DFT results

| crystal | symmetry | theory | ρλ product along the least favorable axis [×10⁻¹⁶ Ω m²] |
|---|---|---|---|
| YPdPtAl | P6$_{3}$mc, no. 186 | DFT (r2SCAN) | 15.7 |
| Hf$_{2}$PtZn | Amm2, no. 38 | DFT (r2SCAN) | 16.8 |
| BaSrGa$_{3}$ | Cmcm, no. 63 | DFT (r2SCAN) | 144 |
| La$_{2}$Rh$_{6}$GeB | Pmmn, no. 59 | DFT (r2SCAN) | 30.2 |